DFT results

With PBE, we obtain for MgZnSe2 (P3m1) (+1.5% uniaxial strain along [11-20]) a lattice constant a of 4.143 Å, a lattice constant c of 6.765 Å, a density of 4.047 g/cm³, a mean distance to the nearest neighbour of 2.513 Å, a shortest distance from Zn to its first shell of neighbours of 2.487 Å and a longest distance from Zn to its first shell of neighbours of 2.536 Å.